Computed values

Al3Au2 in P-3m1, using the Pt2Al3 cell parameters; LDA; density of states within about 0.2 eV of the Fermi energy: 0.234 states/eV per atom
Al2AgZr in P4/mmm; HSE06; ΔEf: -0.41 eV per atom
Ag2MgSiS4 in P-42m; PBEsol; ΔEf: -0.64 eV per atom
ordered Ba0.5Sr0.5La2CdO5 in I422; WC (remark: doubtful: it includes the strain energy of another functional's geometry); ΔEf: -2.88 eV per atom
ordered Al1.5Ga2.5CO4 in P1; LDA (remark: doubtful); directionally averaged hole effective mass (harmonic mean): 1.281 m_0
CoMn2CrTa2 in C2/m; r2SCAN; atomic volume: 12.9 Å³/atom
Pb2Ru in I4/mcm; HSE06; lowest Γ-point phonon frequency excluding acoustic modes (imaginary reported as negative): 61.29 cm⁻¹
ordered HfSi0.5Ge0.5O4 in I-4m2; PBEsol (remark: without LO-TO splitting); highest-frequency Γ mode without LO–TO splitting: 968 cm⁻¹